α-GeTe (R3m), (11-20) surface, 12.7 Å film | DFT (PBE) | surface energy 0.23 J/m2